Computed values

PH3 adsorbed on OH-terminated amorphous Al₂O₃ (7.2 OH nm⁻²) (cell footprint 1.11 nm², gas pressure set to 10 Pa) was studied in transition-state theory on optB88-vdW//r2SCAN+rVV10 (remark: not checked against measurements; includes a surface proton's move; one patch of a glass that a learned potential made; the slab has a lower form), where its log10 of the equilibrium fractional coverage by the intact molecule, ignoring reactions (250 °C) equals -6.4.